the elementary step CH₃NCH₂* → CH₂NCH₂* + H* at the Al/Co-terminated (110) surface of CoAl was studied in RPBE//rev-vdW-DF2 (remark: not checked against measurements), where its ΔE_rxn (species adsorbed separately) equals 0.04 eV. Within optB88-vdW//rev-vdW-DF2, the dissociation of adsorbed Ta(NH₃)Br₃ to adsorbed TaBr₃ and NH₃ on N-terminated ε-TaN(101̄1) (remark: this method puts whole depositions too far uphill) is found to have a ΔE_rxn (species adsorbed separately) of -0.47 eV. the transformation of surface-bound Ti(NH₃)I into surface-bound Ti(NH₂)(HI) on the nitrogen/titanium-terminated (100) face of TiN was studied in RPBE//rev-vdW-DF2 (remark: this method puts whole depositions too far uphill), where its ΔE_rxn (species adsorbed separately) equals 1.37 eV. the reaction CHCHCC* → C2H2* + C2* on Mo(111) was studied in optB88-vdW//rev-vdW-DF2 (remark: not checked against measurements), where its ΔE_rxn (species adsorbed separately) equals -0.54 eV. Within r2SCAN+rVV10, the reaction O-H* + Ru(EtCp)2 → O-Ru(EtCp)* + EtCpH (Ru(EtCp)2 = bis(ethylcyclopentadienyl)ruthenium) on (0001)-oriented 4H-SiC whose topmost Si atoms each carry one OH (0.98 nm² cell) (remark: not checked against measurements; on the hexagonally stacked one of this polytype's two terraces; the gaseous product is hardly bound there) is found to have a ΔE, separated reactants → adsorbed products of 1.85 eV. Within RPBE//rev-vdW-DF2, the decomposition of surface-bound CH₂NH₂ to surface-bound CH₂NH and hydrogen adatom on Ru(101̄1) (remark: not checked against measurements) is found to have a ΔE_rxn (species adsorbed separately) of -0.44 eV. The reaction SiMe3Cl → SiMe3* + Cl* (SiMe3Cl = chlorotrimethylsilane) on amorphous Al₂O₃ with 7.2×10¹⁴ OH/cm² (1.11 nm² cell) was studied in optB88-vdW//r2SCAN+rVV10 (remark: not checked against measurements; one patch of a glass that a learned potential made; the slab has a lower form), where its ΔE, separated reactants → adsorbed products equals -0.51 eV. Within rev-vdW-DF2//r2SCAN+rVV10, the reaction H* + H* → H2(g) (recombinative desorption; both atoms leave one Ge atom) with both atoms from the first of two neighbouring top atoms that aren't dimerised (GeH-H and GeH-H) on H-covered Si(001)-2×1, with its top two layers of Ge (2.36 nm² cell) (remark: not checked against measurements) is found to have a net reaction energy to the desorbed, separated products of 0.53 eV and a reaction energy to the adsorbed products, before desorption of 0.79 eV. Within rev-vdW-DF2//r2SCAN+rVV10, the reaction O-H* + GeH4 → O-GeH3* + H2 on amorphous SiO₂ with a methylated surface, used as a model of SiOCH, having 2.8 Si-CH₃ and 1.4 OH per square nanometer (1.45 nm² cell) (remark: not checked against measurements; one patch of a glass that a learned potential made; the slab may have a lower form) is found to have a ΔE, separated reactants → adsorbed products of -0.35 eV, a reaction energy including product desorption, relative to the separated reactants of -0.28 eV and an energy required to desorb the gaseous product of 0.07 eV. The reaction AcOH → OAc* + H* (by O-H scission; AcOH = acetic acid) on bare W(110) (1.13 nm² cell) was studied in r2SCAN+rVV10 (remark: not checked against measurements), where its ΔE, separated reactants → adsorbed products equals -3.07 eV. The reaction HfCp(OMe)3 → C8H13HfO3* + H* (by C-H scission; HfCp(OMe)3 = (cyclopentadienyl)trimethoxohafnium) on bare cobalt(0001) (0.84 nm² cell) was studied in optB88-vdW//r2SCAN+rVV10 (remark: not checked against measurements), where its E(adsorbed products) − E(separated reactants), with the surface annealed equals -1.74 eV. Within optB88-vdW//rev-vdW-DF2, N(CH₃)₂ ligand loss from Al(N(CH₃)₂)(CH₃)₂* to give Al(CH₃)₂* and N(CH₃)₂* on aluminum-terminated γ-TiAl(110) (remark: this method puts whole depositions too far uphill) is found to have a ΔE_rxn (species adsorbed separately) of 0.39 eV. The reaction Al(CH3)2* → AlCH3* + CH3* (decomposition of an adsorbed fragment; the group's CH3 moves to a surface Si atom that is three or more bonds from its site, and its Al atom bonds to a surface Si atom that is two bonds from its site) at the two atoms of one dimer (Si-Al(CH3)2 and Si-CH3) on clean Si(001)-(2×1) apart from the reaction site (2.36 nm² cell) was studied in HSE06-D3(BJ)//r2SCAN+rVV10 (remark: not checked against measurements; the surface rearranged as it relaxed), where its ΔE_r to the product at the lowest-energy site found equals -1.38 eV. the elementary step CH₄* → CH₃* + H* at the Co/Si-terminated (110) surface of CoSi₂ was studied in rev-vdW-DF2 (remark: not checked against measurements), where its ΔE_rxn (species adsorbed separately) equals 0.05 eV. Within RPBE//rev-vdW-DF2, the reaction NO* → N* + O* on Mo/Si-terminated tetragonal MoSi2(110) (remark: not checked against measurements) is found to have a ΔE_rxn (species adsorbed separately) of -2.47 eV. the SiH₃CH₃* → CH₃* + SiH₃* step on the Si-terminated PtSi(011) surface, indexed with b < a < c was studied in rev-vdW-DF2 (remark: not checked against measurements), where its ΔE_rxn (species adsorbed separately) equals -1.41 eV. The reaction [C4H9S]* + Ru(EtCp)2 → EtCp* + [C4H9S]Ru(EtCp)* (Ru(EtCp)2 = bis(ethylcyclopentadienyl)ruthenium) at a full inhibitor layer of butanethiol (bound by BuSH + OH* → C4H9S* + H2O; 3.0 per nm²), less one molecule per cell, on hydroxylated monoclinic ZrO₂(1̄11) with 4.5 bridging OH nm⁻² (1.33 nm² cell) was studied in ωB97M-V//r2SCAN+rVV10 (remark: not checked against measurements), where its ΔE, separated reactants → adsorbed products equals 0.93 eV. Within RPBE//rev-vdW-DF2, the Langmuir–Hinshelwood step cyclo[CCCH₂CH₂CCH(O)CH₂CH₂](a) + O(a) → cyclo[CCCH₂CH₂CH(O)CCHCH₂](a) + OH(a) over Ir(211) (remark: not checked against measurements) is found to have a ΔE_rxn (species adsorbed separately) of -0.28 eV. Within r2SCAN+rVV10//rev-vdW-DF2, the decomposition of surface-bound CH₂CN to surface-bound CHCN and hydrogen adatom on Cu(111) (remark: not checked against measurements) is found to have a ΔE_rxn (species adsorbed separately) of 0.32 eV. the reaction MoCpN* → Mo(Cp)* + N* on Mo/N-terminated β-Mo2N(001) was studied in RPBE//rev-vdW-DF2 (remark: this method puts whole depositions too far uphill), where its ΔE_rxn (species adsorbed separately) equals -0.05 eV. the reaction CH3CHCH* → CH2CHCH* + H* on Si-terminated IrSi(011) (axes b < a < c) was studied in optB88-vdW//rev-vdW-DF2 (remark: not checked against measurements), where its ΔE_rxn (species adsorbed separately) equals -0.20 eV. *CH₂C → *CH₂ + *C on RhSi(011) (MnP type, Si-terminated, cell axes b < a < c) was studied in optB88-vdW//rev-vdW-DF2 (remark: not checked against measurements), where its ΔE_rxn (species adsorbed separately) equals 0.97 eV. The reaction Hf(NMe2)4 → Hf(NMe2)3* + NMe2* (Hf(NMe2)4 = tetrakis(dimethylamido)hafnium) at a full inhibitor layer of bis(dimethylamino)dimethylsilane (bound by SiMe2(NMe2)2 + H* → SiC4H12N* + C2H7N; 1.4 per nm²) on Cu2O(100) with 5.6 bridging OH per nm² (a model of copper's native oxide) (1.43 nm² cell) was studied in r2SCAN+rVV10 (remark: not checked against measurements; in the adsorbed product the ligand only bridges to the surface), where its ΔE, separated reactants → adsorbed products equals 0.65 eV. The reaction Ru(tmm)(CO)3 → Ru(tmm)(CO)2* + CO (Ru(tmm)(CO)3 = tricarbonyl(trimethylenemethane)ruthenium) at a full inhibitor layer of hexafluoroacetylacetone (enol) (bound by Hhfac + NH2* → C5HO2F6* + NH3; 1.7 per nm²) on amorphous Si₃N₄ surface with 4.3 NH₂ nm⁻² and 4.3 NH nm⁻² (1.16 nm² cell) was studied in HSE06-D3(BJ)//r2SCAN+rVV10 (remark: not checked against measurements; its edge-sharing tetrahedra may be unusually reactive; one patch of a glass that a learned potential made; the slab has a lower form), where its ΔE, separated reactants → adsorbed products equals 1.73 eV and its reaction energy including product desorption, relative to the separated reactants equals 1.27 eV. The reaction SiH2(g) + H* → SiH3* (insertion in a surface bond) at a surface Ge atom on H/Ge(001)-(2×1) (2.56 nm² cell) was studied in ωB97M-V//r2SCAN+rVV10 with a CCSD(T) cluster correction (remark: not checked against measurements; a structure isn't fully relaxed), where its overall reaction energy, from the separated reactants to the product equals -2.88 eV. Within r2SCAN+rVV10//rev-vdW-DF2, the reaction CH2CH* → CH2C* + H* on Si-terminated Mo5Si3(110) (remark: not checked against measurements) is found to have a ΔE_rxn (species adsorbed separately) of -0.33 eV. Within rev-vdW-DF2, the reaction Al(CH3CH(CH2)CH3)3I* → Al(CH3CH(CH2)CH3)2I* + CH3CH(CH2)CH3* on Al/Sc-terminated Al3Sc(111) (remark: this method puts whole depositions too far uphill; an adsorbate has partly split) is found to have a ΔE_rxn (species adsorbed separately) of -0.63 eV. The reaction O-H* + PCl3 → O-PCl2* + HCl on amorphous HfO₂ with 6.7×10¹⁴ OH/cm² (1.19 nm² cell) was studied in optB88-vdW//r2SCAN+rVV10 (remark: not checked against measurements; one patch of a glass that a learned potential made; other bonds change too), where its reaction energy including product desorption, relative to the separated reactants equals -0.34 eV. Within RPBE//rev-vdW-DF2, the surface reaction Rh(C₂H₄)(CO)₂_ads → Rh(CO)₂_ads + C₂H₄_ads over Rh(111) (remark: this method puts whole depositions too far uphill) is found to have a ΔE_rxn (species adsorbed separately) of 0.36 eV. Within r2SCAN+rVV10//rev-vdW-DF2, the reaction C2H4* → 2 CH2* on Si-terminated ZrSi2(021) (axes c < a < b) (remark: not checked against measurements) is found to have a ΔE_rxn (species adsorbed separately) of -0.14 eV.